Calculated properties

DFT-PBEsol predicts that intermetallic AuZn2 (#139) (on the lattice of AuCu2) has an average nearest-neighbor distance ⟨dNN⟩ of 2.559 Å and a mean Zn-site bond distance (CN = 14) of 2.754 Å. DFT-PBE gives indium sulfide (InS) (#58) (+3.6% biaxial strain in the (100) plane, other dimensions held) an average nearest-neighbor distance ⟨dNN⟩ of 2.569 Å, a min. S–1NN distance of 2.569 Å and a maximum first-shell S–neighbour separation r_max of 2.598 Å. DFT-PBEsol predicts that ScGaN2 (P-3m1) (on the lattice of ScAlN2) has an average nearest-neighbor distance ⟨dNN⟩ of 2.128 Å and a mean Ga-site bond distance (CN = 6) of 2.107 Å. DFT-PBEsol predicts that MoHfCN (#156) (+3% biaxial strain in the (0001) plane, other dimensions held) has an average nearest-neighbor distance ⟨dNN⟩ of 2.223 Å, a min. Mo–1NN distance of 2.184 Å and a maximum first-shell Mo–neighbour separation r_max of 2.230 Å.